rev-vdW-DF2 predicts that the reaction Ru(EtCp)(dmpd)* → Ru(CH3C(CH2)CHC(CH2)CH2)(EtCp)* + H* on Ru(10-15) precovered with 1.2 dmpd per nm² (1.69 nm² cell, dmpd: 2,4-dimethylpentadienyl) (remark: this method missed its lab check on clean surfaces' barriers) has a forward activation barrier from the adsorbed reactant of 0.64 eV and a transition-state energy referenced to the vapor-phase reactant of -1.53 eV.